According to r2SCAN, La2PtGa3 (Fmmm, no. 69) has a ħω_p (intraband, unscreened) of 3.09 eV, a minimum Drude plasma frequency over polarization directions of 2.98 eV, a first (lowest) plasmon energy of 12.88 eV, a plasmonic quality factor −ε_1/ε_2 at 633 nm of 0.06, an absorptance averaged over the solar spectrum in the opaque limit of 46 % and a luminous transmittance T_lum for a 10 nm thin film of 38 %.